First-principles data

LDA run on Zn4SnGeO8 (space group C2/m) finished: computed direct gap E_g,dir = 1.199 eV
PBEsol run on K2TiBr6 (space group I4/m) (remark: doubtful) finished: hole eff. mass (directional harmonic avg.) = 1.447 mₑ